formula & space group & system & theory & remark & result \\
\hline
Co$_{2}$PtNi$_{9}$ & P$\bar{3}$m1 & - & GGA-PBEsol & - & energy of mixing from PtNi3 and CoNi3 in the Pm-3m structure 6.456 meV/atom; Poisson's ratio (Hill average) 0.302; longitudinal speed of sound in a polycrystal 5.957 km/s; transverse speed of sound in a polycrystal 3.175 km/s; elastic Debye temperature 476.8 K \\
Ta$_{4}$Al$_{5}$ & I4/mmm & H$_{i}$ (q = 0) center, 27-atom cell & r²SCAN+SOC & - & density of states within about 0.4 eV of the Fermi level 0.372 states/eV per atom \\
KIrSe$_{2}$ & R$\bar{3}$m & - & GGA-PBEsol & - & lowest optical phonon at the zone centre (negative if imaginary) 100.1 cm⁻¹ \\
ordered HgS$_{0.25}$Se$_{0.75}$ & Amm2 & - & GGA-PBEsol & - & bulk modulus 53 GPa \\
Hf2In5 & P4/mbm & (100) surface, 15.3 Å film & r²SCAN & - & calculated band gap 0.00 eV \\
LaAuS$_{2}$(0 0 1) surface & Pmma & 11.5 Å film & HSE & - & electron affinity 3.39 eV \\
WTiO$_{4}$(1 1 0) surface & I4$_{1}$md & 7.1 Å film & HSE12 & doubtful & calculated smallest direct gap 0.694 eV \\
Au2GeBi2 & P-1 & (010) surface, 12.0 Å film & HSE12s & - & calculated band gap 0.00 eV \\
Na$_{2}$BiSbTe$_{4}$ & P2/m & - & HSE & - & calculated widest gap near the Fermi level 1.325 eV; calculated gap between filled and empty levels 1.325 eV \\
V$_{2}$Ru(10$\bar{1}$0) surface & P$\bar{3}$m1 & 10.7 Å film & r²SCAN & - & density of states within about 0.2 eV of the Fermi level 0.927 states/eV per atom \\
Rh$_{2}$CoRu$_{5}$Ni$_{4}$ & Cm & - & GGA-PBEsol & doubtful: it relaxed to a cell whose proportions differ from the given one's by over 8% & density of states within about 0.4 eV of the Fermi level 1.389 states/eV per atom; spin polarisation near the Fermi level -5.74 %; largest spin moment on one atom 1.371 μB; energy of mixing from RhCo3Ni2 and RhRu3Ni2 in the Amm2 structure 16.07 meV/atom \\
BaTa$_{2}$O$_{6}$ (barium metatantalate) & P$\bar{3}$1m & (11$\bar{2}$0) surface, 10.7 Å film & BEEF-vdW & doubtful: it includes the strain energy of another functional's geometry & surface energy 0.82 J/m2 \\